At the HSE06 level, an O vacancy with added NH near the interface of amorphous SiO2 on amorphous InGaZnO4 (model 2) (3.2 Å into the amorphous InGaZnO4 from interface 1) (remark: one site in one model; the passivant doesn't stay bonded at the defect; not checked against measurements) shows a binding energy (positive if bound) relative to a free NH radical (charge 0 before and after) of 5.21 eV and a binding energy (positive if bound) relative to a free NH radical (Fermi level at the CBM of amorphous InGaZnO4) of 5.21 eV.